DFT results

compound & case & functional & Bader charge of the reacting W atom at the transition state [e] & Bader charge of the reacting C atom at the transition state [e] & Bader charge of the reacting H atom at the transition state [e] \\
\hline
clean W(110) & reaction HfCp(NMe2)3 → C11H22HfN3* + H* (by C-H scission; HfCp(NMe2)3 = (cyclopentadienyl)tris(dimethylamido)hafnium) at a full inhibitor layer of ethanethiol (bound by EtSH → C2H5S* + ½ H2; 6.1 per nm²), less one molecule per cell,, 1.48 nm² of surface per supercell & r²SCAN+rVV10 & 0.21 & 0.36 & -0.29 \\